Computed values

Mo2STe3 (space group C2/m, no. 12); HSE (remark: doubtful: it includes the strain energy of another functional's geometry); formation enthalpy -0.46 eV/atom
Hf3Pd2NiGaAl2 (space group Amm2, no. 38); GGA-PBEsol; formation enthalpy -0.72 eV/atom